DFT results

1. AlTe (P6₃/mmc): HSE06 calculated monolayer band gap 2.45 eV
2. PdBrCl₃ (P1): HSE06 calculated monolayer band gap 1.72 eV
3. CdNi2Cl6 (P-31m): HSE06 calculated monolayer band gap 4.46 eV
4. Ti₂VCl₆ (C2/m): r²SCAN+U+rVV10 calculated monolayer band gap 2.13 eV, calculated monolayer direct band gap 2.25 eV
5. GaTe (P-6m2): HSE06 calculated monolayer band gap 2.25 eV
6. CaPbBr4 (P2/m): HSE06 calculated monolayer band gap 4.25 eV
7. Tl₂Bi₂SnO₆ (P3̄): HSE06 calculated monolayer band gap 4.04 eV
8. ZrNBr (R3̄m): r²SCAN+rVV10 calculated monolayer band gap 1.94 eV, calculated monolayer direct band gap 2.35 eV